Simulation summary

wurtzite GaN (P63mc), Au on Ga's site, charge +1, 3 unpaired electrons, no free-carrier scattering, 1e20 defects/cm³, averaged over directions / PBEsol (partly with r2SCAN force constants) + T-matrix and Boltzmann transport (remark: the same calculation in r2SCAN missed its lab check on dopants that give free carriers; the defect's scattering is probably a little low; leaves out scattering by the defect's spin or reorientation; from a small supercell, whose images affect the defect strongly) / k_L (T = 200 K): 113 W m⁻¹ K⁻¹ / k_L (T = 400 K): 70.0 W m⁻¹ K⁻¹ / k_L (T = 600 K): 52.4 W m⁻¹ K⁻¹
the gas-phase dissociative ionization e⁻ + ZnI → Zn⁺ + I + 2 e⁻ / CCSD(T)//ωB97X-D3(BJ) (remark: not checked against measurements) / thermodynamic threshold energy at 0 K: 10.39 eV
amorphous In-Ga-Zn oxide (In:Ga:Zn = 1:2:1), Ga atom (bonded to 4 O; 2.66 Å from the defect) at an O vacancy holding one H (charge -1; as H on metal; the missing O was bonded to 1 In and 2 Ga; nearest metals Ga at 1.9 Å, In at 2.5 Å, Ga at 2.7 Å, In at 3.0 Å and In at 3.6 Å) / r²SCAN (remark: not checked against measurements; a learned potential made the glass; metals trap two of the electrons, and in HSE06 such forms are almost never as stable as charge +1; includes a lasting rearrangement of the glass; without the cell's charged background, about 0.2 eV higher per unit of positive charge; with the core hole its sign may differ) / initial-state Ga 1s core-level shift (CLS) from the mean Ga binding energy in the defect-free film: 0.73 eV / defect-induced initial-state shift in the Ga 1s binding energy of the same atom: 0.42 eV
2D In2S3 monolayer of the α-In2Se3 structure type, at -2% biaxial strain, relaxed from a polar start, fourfold metal below and sixfold above / LDA (remark: not checked against measurements; another form is lower than the polar one) / unit-cell parameter: 3.749 Å / thickness t between the top and bottom planes of atoms: 6.43 Å / height of the middle anion above the metals' mean: 0.377 Å / P_2D (out of plane, positive upward): -13.75 pC/m / step in the planar-averaged electrostatic potential, upper vacuum minus lower: -1.553 V / mean in-plane 2D stress (positive if tensile): -2.49 N/m
Co(0001) with adsorbed OCHCHCO / detailed balance with unit sticking on rev-vdW-DF2 (remark: this method missed its lab check on binding energies) / log10(k_des/s⁻¹) at 200 °C: -2.7 / log10(k_des/s⁻¹) at 300 °C: 1.0 / log10(k_des/s⁻¹) at 400 °C: 3.7
Ga(acac)3 adsorbed on α-cristobalite SiO2(101) with 4.9 single silanols per nm², coverage 0.61 per nm², intact / ωB97M-V//r2SCAN+rVV10 (remark: the same calculation in r2SCAN+rVV10 missed its lab check) / adsorption energy, negative when adsorption is favourable: -1.47 eV
CH3CHCH3_ad → CH3CCH3_ad + H_ad on TiSi2(021) (C49 phase, Si termination, axes b > c > a) / harmonic transition-state theory on rev-vdW-DF2 (remark: this method missed its lab check on barriers; the saddle has no imaginary mode on a rigid slab) / base-10 logarithm of the forward reaction rate constant in s⁻¹ at 200 °C: 2.9 / base-10 logarithm of the forward reaction rate constant in s⁻¹ at 300 °C: 4.6 / base-10 logarithm of the forward reaction rate constant in s⁻¹ at 400 °C: 5.8 / log10(k_rev/s⁻¹) at 300 °C, per site at unit coverages: 9.1
CoSi(100) slab with one F atom substituted at the Si site 3.0 Å below its Co/Si-terminated surface, F relaxes off the site / rev-vdW-DF2 (remark: this method missed its lab check on pure metals) / solute segregation energy (zero at the corresponding site 4.4 Å deep, negative where this site is more stable): -0.31 eV
C2H6NO2⁺ = C2H5NO2 + H⁺ in aqueous solution, ligand, in any protonation state: glycinate / r2SCAN-D4/SMD//B3LYP-D4 with 12 explicit outer waters (remark: the method's mean absolute error on like measurements is 2.0 log units; a structure keeps a stray imaginary mode) / acid dissociation exponent at 25 °C: 0.1
Ge(OH)3-NHGe(OH)3 + H2O2 reaction (aq, Ge–N cleavage, O–O retained, cluster model of oxidized Ge nitride surface), 3 further explicit waters, etchant at 1 mol/L, an alternative to the lowest path found, associative path / r2SCAN-D4/SMD//B3LYP-D4 (remark: this method missed its lab check) / effective activation Gibbs energy at 25 °C (maximum rise above the lowest preceding minimum, reactants included): 33.2 kJ mol⁻¹
monoclinic (P21/c) ZrO2 with Y on 6.25% of the cation sites and Ta on 6.25% of the cation sites, clamped to the polar phase's (001) plane at +2% biaxial strain, in its own lowest orientation, one quasi-random Zr28Y2Ta2O64 cell / r2SCAN+rVV10 / average QTAIM atomic charge of Y: 2.24 e / average QTAIM atomic charge of Zr: 2.68 e / average QTAIM atomic charge of Ta: 3.03 e / average QTAIM atomic charge of O: -1.34 e
Sn-substituted R3m InGaZnO4 (In-site fraction 4%, dopant density 4.9×10²⁰ cm⁻³), crystal with Ga and Zn in separate layers, periodic array of neutral dopants, at the undoped r2SCAN lattice, no spin-orbit coupling / r²SCAN (remark: not checked against measurements) / free-electron count per dopant: 1
polar orthorhombic (Pca21) ZrO2 with Y on 6.25% of the cation sites and compensating vacancies on 1.56% of the O sites, with the dopants filling adjacent cation planes in turn, normal to the polar phase's b axis, stress-free, Zr30Y2O63 cell, lowest unconstrained path found for polarization reversal in 32 formula units / r2SCAN+rVV10 (remark: not checked against measurements) / transition-state energy for polarization switching, relative to the initial polar state: 20.8 meV per formula unit
Al(NMe2)3 adsorbed on β-Si3N4(0001) with 6.0 NH2 and 6.0 NH per nm², coverage 0.67 per nm², intact / r2SCAN+rVV10 (remark: not checked against measurements; counts from the monomer, though the vapour can be largely dimers) / adsorption energy, negative when adsorption is favourable: -1.39 eV
Mo_2 adsorbed on NH-for-N substituted TiN(111) (the next N layer fully replaced by NH), lowest form found, unreacted with the surface / r2SCAN+rVV10 (remark: this method missed its lab check; rests on an intact structure that is metastable against reacting with the surface; an idealized termination) / binding energy per atom relative to isolated adatoms (positive = bound): 0.17 eV / binding energy of one atom to the rest of the adsorbed cluster, relative to an isolated adatom (positive if bound): 0.35 eV / formation energy per atom with respect to bulk metal: 3.24 eV / cohesive energy per atom of the adsorbed cluster, including its bonding to the surface, vs. free atoms (positive = bound): 2.75 eV
amorphous In-Ga mixed oxide with a molar In-to-Ga ratio of 2:1, Ga atom (neighbours O at 1.86, 1.89, 1.93, 1.94 and 2.30 Å; nearest metal Ga at 3.05 Å), defect-free, quenched sample 1 / r²SCAN (remark: not checked against measurements; a learned potential made the glass) / initial-state Ga 1s core-level shift (CLS) from the mean Ga binding energy in the defect-free film: -0.14 eV
Mo (Im-3m), Zn on Mo's site / RPBE (remark: the same calculation in PBEsol missed its lab check) / elastic dipole P, with P_ij = P δ_ij (positive for expansion of the host): -2.0 eV
reaction C2H2* → 2 CH* on Ir(111) precovered with 7.8 CH per nm², 1.03 nm² cell / RPBE//rev-vdW-DF2 (remark: the barrier may be too high, as the path starts above the reactants' lowest state; any barrier to entering the layer is left out) / transition-state energy relative to the gas-phase reactant: -0.16 eV
zinc-blende GeSi (F-43m, cubic), Ge-site Ce / r2SCAN with HSE06 band edges (remark: less sure for a partly filled d or f shell; a charge may not be stable; not converged with the cell's size; not checked against measurements) / (0/+) level relative to the valence band maximum: 0.40 eV / (0/+) level's depth below the conduction band minimum: 0.69 eV / (-/0) level relative to the valence band maximum: 0.44 eV / (-/0) level's depth below the conduction band minimum: 0.65 eV
a-InGaZnO4, O atom (bonded to 2 In and 1 Ga; to 3 In and 1 Ga without the defect; 3.90 Å from the defect) at interstitial H (charge +1; as a hydroxyl; nearest metals Ga at 2.4 Å, Ga at 2.5 Å, In at 2.5 Å, In at 2.6 Å and Zn at 3.3 Å) / r²SCAN (remark: not checked against measurements; a learned potential made the glass; without the cell's charged background, about 0.2 eV higher per unit of positive charge; with the core hole its sign may differ) / initial-state O 1s core-level shift (CLS) from the mean O binding energy in the defect-free film: 0.46 eV / defect-induced initial-state shift in the O 1s binding energy of the same atom: 0.00 eV
perovskite modification of CaZrO3, (111) film at 0% biaxial strain, space group P21/c / GGA-PBEsol (remark: not checked against measurements) / min. optical phonon freq. at Γ (20 atoms/cell, no NAC): 77 cm-1 / frequency of the highest zone-center optical mode (20 atoms per cell, no LO/TO splitting): 756 cm-1
CsCl-type RuAl(110) / 4 atomic planes of hcp Ti(0001) / CsCl-type RuAl(110) junction, listed from the bottom up, matched at 6:10:6 surface cells, strained by up to 1.1%, each crystal's close-packed rows turned from the last one's by 19° then 19° / r²SCAN (remark: an idealized interface) / interlayer spacing (between the Ti and the upper RuAl): 2.28 Å / minimum Ti-Al distance between the Ti layer and the top RuAl layer: 2.63 Å / minimum Ti-Ru distance between the Ti layer and the top RuAl layer: 2.32 Å
single Ru adatom on Ta(110) with 0.25 ML Pd substituted into the top layer / GGA-PBEsol (remark: the same calculation in r2SCAN+rVV10 missed its lab check on metal adatoms; the added element's arrangement is assumed) / adatom adsorption energy, E_ads = E(slab+atom) − E(slab) − E(atom): -7.150 eV
unsupported (001) nanosheet comprising 4 cationic layers of t-ZrO2 (P42/nmc), indexed on a 3.6 × 3.6 × 5.2 Å cell, with 2 × (O replaced by 2 F) on each face per 26 Å² cell / r2SCAN+rVV10 (remark: not checked against measurements; the film left that phase as it relaxed, and what it became depends on the search) / average bond length of 2-fold coordinated surface F: 2.11 Å / mean Bader charge q_B of μ_2-F at the surface: -0.74 e / average bond length of 3-fold coordinated surface O: 2.10 Å / mean Bader charge q_B of μ_3-O at the surface: -1.32 e
pristine aluminum (111) substrate, Mo atom (in Cl3Mo; bonded to 3 Cl, and to 7 Al of the surface) of the adsorbed product of the step MoCl4* → MoCl3* + Cl* (earlier: MoCl5 dissociates at its bond to Cl), coverage 0.91 per nm² / RPBE ΔSCF on r2SCAN+rVV10 geometries (remark: not checked against measurements; the product may have lower forms; less sure for a transition metal in a compound) / Mo 3d5/2 binding energy plus the adsorbate-free surface's work function minus the 3d5/2 binding energy of Mo bonded to 6 C in gaseous molybdenum hexacarbonyl: -3.41 eV
4H-SiC, titanium-vacancy pair (TiSi–VC), 4H polytype, charge -1, spin 1/2, on the hexagonal site of C and the quasi-cubic site of Si, about Cs symmetry, nucleus: Ti with 3 C at 2.07 to 2.19 Å and 1 Si at 2.63 Å, part of the defect and with the most spin / r2SCAN on HSE06 geometries / net unpaired spin inside the atomic Voronoi polyhedron: 0.299 electrons
zinc-blende GaAs (F-43m), O on As's site, charge 0, spin 1/2, about C3v symmetry, nucleus: As with 4 Ga at 2.45 to 2.51 Å, 4.57 Å from the atom with the most spin, mean of 6 alike / r2SCAN on HSE06 geometries (remark: this charge is never the stable one; the isotropic part lacks core polarization; in a test radical the isotropic part was over 25% off the all-electron value) / Fermi contact hyperfine constant of ⁷⁵As: 3.46 MHz / ⁷⁵As dipolar hyperfine coupling A_dip (A∥ = A_iso + 2A_dip): 2.10 MHz
In(OH)⁺ + Cl + 2e⁻ channel in electron ionization of gaseous InCl(OH) / ωB97M-V//ωB97X-D3(BJ) (remark: not checked against measurements) / thermodynamic threshold energy at 0 K: 11.11 eV
TiN/o-Hf0.5Zr0.5O2/TiN stack in short circuit ((001)-oriented Pca2_1 film, Ti-terminated (111) electrodes), 8 cation planes thick, ordered alloy, rock-salt TiN strained to fit the film, abrupt single-domain model, polarization counted from cubic fluorite, with 1/6 O removed for each outermost cation at its top interface, polarized toward the top interface, at the interface that the polarization points toward / r2SCAN+rVV10 (remark: not checked against measurements; the film reconstructed here) / N_contacts/A for Hf(film)–Ti(electrode): 12.6 per nm² / shortest Hf(film)–Ti(electrode) distance: 2.84 Å / average Hf–Ti contact length (Hf in the film, Ti in the electrode): 3.23 Å
(010) face of orthorhombic NiSi (Pnma, b shortest), initially bare, with fluorine adsorbed at an areal density of 3.5 atoms nm⁻², 1.13 nm² cell / r2SCAN+rVV10 (remark: from a provisional projection; the starting surface has a lower form) / initial average ICOHP of the back bonds to nickel and silicon left intact by the modification, for surface silicon that binds 1 of the introduced fluorine atoms: -2.53 eV / modified-surface average ICOHP of uncleaved back bonds to nickel and silicon, for surface silicon bound to 1 of the introduced fluorine atoms: -2.45 eV
gas-phase ion-pair dissociation e⁻ + CF3OCF=CF2 → CF2OCFCF2⁺ + F⁻ + e⁻, parent molecule: perfluoro(methyl vinyl ether) / B2GP-PLYP-D3(BJ)//ωB97X-D3(BJ) (remark: not checked against measurements) / thermodynamic threshold energy at 0 K: 9.99 eV
two-atom system of uncharged Sc and Cr in free space, lowest electronic state found / scalar-relativistic r2SCAN / HOMO energy at 1.8 Å: -3.69 eV / HOMO energy at 2 Å: -3.29 eV